## 4H-SiC, defect pair of a fluorine interstitial and an oxygen interstitial, 4H polytype, charge +1, Cs symmetry, atom: the defect's F, with 1 C and 1 Si as neighbours
r²SCAN results
largest eigenvalue of the on-site force-constant matrix (all other atoms held fixed): 27.2 eV/Å²
self-force constant along the middle principal axis with the rest of the lattice frozen: 17.5 eV/Å²
minimum principal value of the onsite force-constant tensor Φii (all other atoms clamped): 13.5 eV/Å²

## alpha-quartz SiO2 in P3221, N on O's site next to interstitial Li, charge +1, C1 symmetry, atom: the defect's N, with 2 Si and 1 Li as neighbours
r²SCAN results
largest eigenvalue of the on-site force-constant matrix (all other atoms held fixed): 45.8 eV/Å²
self-force constant along the middle principal axis with the rest of the lattice frozen: 12.6 eV/Å²
minimum principal value of the onsite force-constant tensor Φii (all other atoms clamped): 7.15 eV/Å²